Crystal, Symmetry, Case, Method, Remark, Result
wurtzite AlN, P63mc, "Si on Al's site next to a vacancy of Al, charge +1, spin 3/2, about C1 symmetry", DD-PBE0 on HSE06 geometries, the ground state is unsure, summed spin population Σρ(Al) 0.03 electrons; summed spin population Σρ(N) 2.98 electrons; summed spin population Σρ(Si) 0.00 electrons
α-Al2O3, R-3c, "Cd on Al's site, charge +1, spin 1, about C3 symmetry", HSE06, -, summed spin population Σρ(Al) -0.03 electrons; summed spin population Σρ(Cd) 0.24 electrons; summed spin population Σρ(O) 1.80 electrons